When NaAgSn2Cl6 (R3, No. 146) is calculated with r2SCAN+rVV10, the in-plane electron effective mass m*_ab is 1.3 m_0 and the electron effective mass along [001] is 1.4 m_0.
When Rb2Mn3S4 (Ibam) is calculated with r2SCAN+rVV10, the n(Rb 4p) per atom summed over filled states is 6.0, the occupied Rb 4p band centre relative to the VBM is -11.00 eV, the n(Mn 3d) per atom summed over filled states is 5.4, the occupied Mn 3d band centre relative to the VBM is -2.46 eV, the n(S 3p) per atom summed over filled states is 5.1 and the occupied S 3p band centre relative to the VBM is -2.78 eV.
When La3Ni2Zn9 (Immm, No. 71) is calculated with r2SCAN meta-GGA, the density of states at the Fermi level is 0.54 per eV per atom.
When KSn2(AsO4)3 (R-3c, No. 167) is calculated with r2SCAN meta-GGA, the ratio of bulk to shear moduli (K/G) is 3.09, the longitudinal sound velocity is 5.86 km s⁻¹, the transverse elastic wave velocity v_t is 2.79 km s⁻¹, the mean acoustic wave velocity is 3.14 km s⁻¹, the T_D is 376 K and the minimum lattice contribution to the thermal conductivity is 1.0 W/m-K.
When Li2MgSiSe4 (Pmn2_1, No. 31) is calculated with r2SCAN meta-GGA, the hole effective mass along the a axis is 0.57 m_0, the hole effective mass along the c axis is 3.4 m_0 and the hole mass along the b-axis is 31 m_0.
We ran r2SCAN+rVV10 on BaAgAsSe3 (C2/m, No. 12) and found that its energy offset between the first and second valence bands is 0.55 eV.
We ran r2SCAN meta-GGA on Sr3PdAg (P2_1/c, No. 14) and found that its ħω_p is 2.31 eV, its rms band velocity at the Fermi level is 3.54 ×10⁵ m/s, its λ × ρ_0 is 35.3 ×10⁻¹⁶ Ω m², its ħω_p,min is 1.87 eV, its ħω_p (max) is 2.59 eV and its ρ × λ (best axis) is 29.0 ×10⁻¹⁶ Ω m².
When K3AsSe4 (Pnma) is calculated with r2SCAN+rVV10, the stiffness matrix element C11 is 31.7 GPa, the stiffness matrix element C12 is 16.3 GPa, the stiffness matrix element C13 is 8.8 GPa, the stiffness matrix element C22 is 32.0 GPa, the stiffness matrix element C23 is 9.3 GPa and the stiffness matrix element C33 is 29.5 GPa.
We ran r2SCAN meta-GGA on Ti4InSnN2 (P-6m2) and found that its distance between the nearest titanium and nitrogen atoms is 2.09 angstrom, its distance between the nearest titanium and tin atoms is 2.92 angstrom and its distance between the nearest titanium and indium atoms is 2.98 angstrom.
We ran r2SCAN+rVV10 on Cs3Ag2CdCl9 (P-3m1, No. 164) and found that its n(Cs 5p) per atom summed over filled states is 6.0, its occupied Cs 5p band center relative to the Fermi level is -6.62 eV, its n(Ag 4d) per atom summed over filled states is 9.5, its occupied Ag 4d band center relative to the Fermi level is -3.44 eV, its n(Cd 4d) per atom summed over filled states is 10 and its occupied Cd 4d band center relative to the Fermi level is -7.61 eV.
We ran r2SCAN meta-GGA on ZrVPt6 (P4/mmm, No. 123) and found that its imaginary part of the interband dielectric function at 3 eV is 28 and its imaginary part of the interband dielectric function at 5 eV is 8.9.
When RhPt2 (P-3m1) is calculated with r2SCAN meta-GGA, the CIE L* is 90, the a* is 1, the yellowness (b*) is 3 and the C* (CIELAB color) is 3.